Computed values

compound & symmetry & system & theory & remark & WF [eV] & experiment \\
\hline
cobalt(II) oxide (CoO) & #186 & (101̄0)-oriented surface, 4.7 Å thick & r²SCAN & not the ground state; doubtful & 5.41 & CoO (Fm-3m): work function 4.6 eV (photoemission spectroscopy) \\
(112̄0) Zr₄InSiC₂ surface & #187 & 6.6 Å thick & HSE & - & 2.96 & - \\
(001) Mg₅Pt₂ surface & #15 & 3.7 Å thick & mTASK & - & 2.49 & - \\
(110) MnCo₅Ga₄ surface & #123 & 8.0 Å thick & r²SCAN+rVV10 & doubtful & 4.85 & - \\